Computed values

At the GGA-PBEsol level, Mg substituting for Cu in stannite CuZn2GaSe4 (I-42m) (1 in 4) shows a substitution energy E_sub of -0.55 eV. At the PET-OMat-S (machine-learned potential) level, Mg substituting for Ag in rock-salt AgBr (Fm-3m) (1 in 16) shows a substitution energy E_sub of -2.00 eV. At the PET-MAD-S 1.6 (machine-learned potential) level, indium at the tin position in SnSi2Ge3 (P3m1) (substituted fraction x = 1/4) shows a substitution energy E_sub of 0.09 eV. According to GGA-PBEsol, antimony at the magnesium position in ordered Mg0.5Cd0.5Sn0.5Si0.5O3 (R3) (substituted fraction x = 1/4) has a substitution energy E_sub of 6.26 eV. According to GGA-PBEsol, gallium at the silicon position (site 1 of 3) in Ge4Si3C (R3m) (substituted fraction x = 1/12) has a substitution energy E_sub of -0.79 eV. At the GGA-PBE level, fluorine at the oxygen position (next to 2 Nb) in NbZrBa2O6 (P4/mmm) (substituted fraction x = 1/24) shows a substitution energy E_sub of 0.64 eV. At the MACE-MPA-0+D3(BJ) (machine-learned potential) level, rhenium at the molybdenum position in a sheet of moly disulfide (substituted fraction x = 1/12) shows a substitution energy E_sub of 1.20 eV. At the GGA-PBE level, oxygen at the nitrogen position in Ti4C3N (R-3m) (substituted fraction x = 1/4) shows a substitution energy E_sub of -1.88 eV.